DFT results

With r2SCAN, we obtain for Cr migration by the vacancy mechanism in RhAl (space group Pm-3m) (on Rh's site, paired with a vacancy of Rh) (remark: this method missed its lab check; an upper bound) an activation energy of diffusion at a fixed vacancy concentration of 3.55 eV.

With optB86b-vdW on r²SCAN geometries, we obtain for Ni migration by the vacancy mechanism in NbN (space group P-6m2) (on Nb's site, paired with a vacancy of Nb) (remark: the same calculation in r2SCAN missed its lab check) an activation energy of diffusion at a fixed vacancy concentration of 2.21 eV.

Calculations on vacancy-assisted La migration in Ti2N (space group P4_2/mnm, No. 136) (occupying the Ti lattice site, associated with a missing Ti atom) with r2SCAN (remark: this method missed its lab check) yield an activation energy of diffusion at a fixed vacancy concentration of 1.67 eV.

Calculations on V migration by the vacancy mechanism in TiAl3 (space group I4/mmm) (starting from V on Al's site and a vacancy of Al, whose lowest pair has V moved to Ti's site) with optB86b-vdW on r²SCAN geometries (remark: the same calculation in r2SCAN missed its lab check; a lower, disordered structure isn't counted; an upper bound) yield an activation energy of diffusion at a fixed vacancy concentration of 0.92 eV.